Computed values

A neutral titanium-on-antimony antisite (next to 10 Ti) in Ti10PdSb5 (titanium palladium antimonide) (#5) (32-atom cell, from the pure elements) was studied in DFT-r2SCAN, where its E_f equals 2.18 eV.
A neutral Pd vacancy (4-fold site) in Pd5S2 (P-1) (28-atom cell, S-rich) was studied in MS-B86bl (remark: doubtful: it includes the strain energy of another functional's geometry), where its E_f equals 0.05 eV.
Within DFT-r2SCAN, a neutral antimony-on-arsenic antisite (site 3 of 3) in Ga7P3As3Sb (#8) (42-atom cell, from the pure elements) is found to have an E_f of 0.76 eV.
A neutral vacant boron site in CuB2SnO6 (#2) (30-atom cell, from the pure elements) was studied in r2SCAN+rVV10 (remark: doubtful: it includes the strain energy of another functional's geometry), where its E_f equals 10.26 eV.
A neutral Nb vacancy in VNbCSn (P-6m2) (32-atom cell, from the pure elements) was studied in DFT-PBEsol, where its E_f equals 3.08 eV.
Within vdW-DF-cx, a neutral vacant oxygen site (next to 2 Hf) in SrSnHf2O6 (strontium tin hafnium oxide) (#146) (30-atom cell, from the pure elements) (remark: doubtful: it includes the strain energy of another functional's geometry) is found to have an E_f of 6.36 eV.
Within PET-MAD-S 1.6 (machine-learned potential), a neutral Ga vacancy (next to 4 Sb) in Ga3Al4P3Sb4 (Cm) (42-atom cell, from the pure elements) is found to have an E_f of 2.33 eV.
Within DFT-HSE06, a neutral Ti vacancy (next to 4 Ni, 6 Si and 2 Ti) in HfTi3Ni3Si5 (Pm) (24-atom cell, from the pure elements) (remark: doubtful: it includes the strain energy of another functional's geometry) is found to have an E_f of 2.20 eV.
A neutral Si-on-Te antisite (site 2 of 2) in Y6SiTe3S2 (C2/m) (36-atom cell, from the pure elements) was studied in rev-vdW-DF2 (remark: doubtful: it includes the strain energy of another functional's geometry), where its E_f equals 1.43 eV.
Within PET-OMat-S (machine-learned potential), a neutral vacant magnesium site (7-fold site) in intermetallic Mg8Pd2Sn3 (#65) (26-atom cell, from the pure elements) is found to have an E_f of 1.09 eV.
A neutral silver-on-scandium antisite in intermetallic ScPdAuAg (#119) (32-atom cell, from the pure elements) was studied in r2SCAN+SOC (remark: doubtful: it includes the strain energy of another functional's geometry), where its E_f equals 2.06 eV.
A neutral vacant tungsten site (site 3 of 8) in intermetallic W11Mo5 (#6) (32-atom cell, W-rich) was studied in DFT-HSE06 (remark: doubtful: it includes the strain energy of another functional's geometry), where its E_f equals 4.16 eV.
Within DFT-PBEsol, a neutral aluminum-on-zirconium antisite in intermetallic Zr2TiAl3 (#194) (36-atom cell, from the pure elements) is found to have an E_f of 0.87 eV.
A neutral aluminum-on-phosphorus antisite in NaAlPO4F (#15) (48-atom cell, from the pure elements) was studied in SevenNet-l3i5 (machine-learned potential), where its E_f equals 4.04 eV.
Within r2SCAN-L, a neutral vacant tungsten site (site 2 of 2) in intermetallic W2Ir5Pt (#38) (32-atom cell, from the pure elements) (remark: doubtful: it includes the strain energy of another functional's geometry) is found to have an E_f of 1.47 eV.
Within DFT (LDA), a neutral tellurium self-interstitial in Sn3Te4 (tin telluride) (#166) (28-atom cell, Sn-rich) (remark: doubtful: it includes the strain energy of another functional's geometry) is found to have an E_f of 0.27 eV.
Within DFT-PBEsol, a neutral vacant gallium site (site 4 of 5) in Ga5AlP3Sb3 (#25) (24-atom cell, from the pure elements) (remark: doubtful) is found to have an E_f of 3.73 eV.
A neutral sulfur-on-tellurium antisite (site 2 of 3) in W2Mo2S5Te3 (#156) (48-atom cell, from the pure elements) was studied in DFT-PBEsol (remark: doubtful: it includes the strain energy of another functional's geometry), where its E_f equals -1.63 eV.
Within DFT-r2SCAN, a neutral vacant nitrogen site (site 2 of 3) in ZrNb2N3 (zirconium niobium nitride) (#187) (48-atom cell, from the pure elements) is found to have an E_f of 3.22 eV.
Within MACE-MPA-0 (machine-learned potential), a neutral vacant gallium site (next to 4 P) in Ga4NP2Sb (#25) (32-atom cell, from the pure elements) is found to have an E_f of 2.51 eV.
A neutral vacant carbon site (site 3 of 4) in Zr6TiC7 (zirconium titanium carbide) (#166) (42-atom cell, from the pure elements) was studied in DFT-HSE06 (remark: doubtful: it includes the strain energy of another functional's geometry), where its E_f equals 0.67 eV.
A neutral vacant barium site (6-fold site) in intermetallic Ba4MgAg2 (#194) (42-atom cell, from the pure elements) was studied in DFT-r2SCAN, where its E_f equals 0.58 eV.
A neutral barium-on-strontium antisite in intermetallic BaSr4Ca4 (#139) (27-atom cell, from the pure elements) was studied in DFT-HSE06 (remark: doubtful: it includes the strain energy of another functional's geometry), where its E_f equals 0.06 eV.
Within DFT-HSE06, a neutral Cs vacancy in Cs2NaCrF6 (Fm-3m) (40-atom cell, from the pure elements) (remark: doubtful: it includes the strain energy of another functional's geometry) is found to have an E_f of 5.75 eV.